When 4Hb-TaSe2 in P63/mmc is calculated with PET-OMat-S (machine-learned potential) (remark: doubtful: it includes the strain energy of another functional's geometry), the formation energy is -0.78 eV per atom.
We ran DFT-PBEsol on Fe2P-type MnFeP and found that its formation energy is -0.63 eV per atom.
When HfNb3N4 in Imm2, No. 44 is calculated with DFT-PBE, the formation energy is -1.27 eV per atom.
We ran DFT-PBEsol on an ultrathin sheet of AlFeP2S6 and found that its formation energy is -0.43 eV per atom.
When GaAlAsSb in Cm, No. 8 is calculated with DFT-PBE, the formation energy is -0.26 eV per atom.
We ran optB88-vdW on InGaS2 in P63mc, No. 186 (remark: doubtful: it includes the strain energy of another functional's geometry) and found that its formation energy is -0.67 eV per atom.
When Zr2NiPtGe2 in P-4m2, No. 115 is calculated with DFT-PBE (remark: doubtful: it includes the strain energy of another functional's geometry), the formation energy is -0.87 eV per atom.
We ran TPSS on NaI in Fm-3m (remark: doubtful: it includes the strain energy of another functional's geometry) and found that its formation energy is -1.40 eV per atom. Experimentally, it has a formation enthalpy of -288 kJ/mol (298 K).
When SbI3F8 in P-1, No. 2 is calculated with DFT (LDA) (remark: doubtful: it includes the strain energy of another functional's geometry), the formation energy is -1.85 eV per atom.
When Ti2N2O in Cmc21 is calculated with SevenNet-0 (machine-learned potential), the formation energy is -1.86 eV per atom.
When WSeTe in Pm is calculated with DFT-PBEsol (remark: doubtful: it includes the strain energy of another functional's geometry), the formation energy is -0.32 eV per atom.
We ran PBEsol+D3 on Cd6SeS5 in P31m and found that its formation energy is -0.69 eV per atom.
When Co3Fe3P4 in Pmm2, No. 25 is calculated with DFT (r2SCAN) (remark: doubtful: it includes the strain energy of another functional's geometry), the formation energy is -0.31 eV per atom.
We ran DFT-PBEsol on Pb4Sn2S4TeSe in C2, No. 5 and found that its formation energy is -0.46 eV per atom.
When MnCoPd2 in Pmmm, No. 47 is calculated with PET-OMat-S (machine-learned potential), the formation energy is -0.06 eV per atom.
We ran WC on TiNiCd in P-62m, No. 189 (remark: doubtful: it includes the strain energy of another functional's geometry) and found that its formation energy is -0.10 eV per atom.